DFT results

[r²SCAN-L] Nb-Pd-In compound Nb12Pd3In in Pmmm, V_Nb^× center (site 1 of 5), 32-atom cell: density of states within about 0.4 eV of the Fermi level = 1.060 states/eV per atom
[DFT-PBEsol] L12 FePd3 in Pm-3m, Mn substituting for Fe, 1 in 8: density of states within about 0.4 eV of the Fermi level = 0.958 states/eV per atom, spin polarisation near the Fermi level = -43.87 %, net spin moment of the cell = 34.07 μB, largest spin moment on one atom = 3.889 μB
[DFT-r2SCAN] Zr6C2O (010) surface in Pnnm, 11.3 Å film: work function = 2.94 eV
[DFT-HSE06] Ba3Sn2O7 in I4/mmm, Hf substituting for Sn, 1 in 4 (remark: doubtful: it includes the strain energy of another functional's geometry): substitution energy = -6.29 eV
[DFT-r2SCAN] Ba2CoB2O6 (100) surface in C2/m, 12.5 Å film (remark: not the ground state): electron affinity = 1.76 eV
[SCAN+rVV10] Nb-Ru-Fe compound NbRu2Fe in Fm-3m, Nb_Ru^× center, 32-atom cell: density of states within about 0.4 eV of the Fermi level = 0.520 states/eV per atom, spin polarisation near the Fermi level = -23.63 %, net spin moment of the cell = 35.01 μB, largest spin moment on one atom = 3.431 μB
[DFT-r2SCAN] MoRh7 in Fm-3m, neutral Mo-on-Rh antisite (next to 2 Mo and 10 Rh), 32-atom cell: mean outward shift of the defect site's first shell of neighbours = -0.005 Å, largest shift of a host atom = 0.019 Å
[DFT-PBEsol] SrMnNiGe2 in I-4m2, (100) surface, 4.1 Å film: net magnetic moment = 0.73 μB per atom